Crystal & Symmetry & Case & Theory & N(E) within ~0.4 eV of E_F [states/eV per atom] \\
\hline
HfPt₆Ge₆ & P6/mmm & - & LDA & 0.580 \\
YRu4Si6 & I-42m & - & AM05 & 0.377 \\
PtSnSe₃ & P1 & Cm configuration & r2SCAN+rVV10 & 0.304 \\
Hf4V2Ge5 & Ibam & - & GGA-PBEsol & 0.520 \\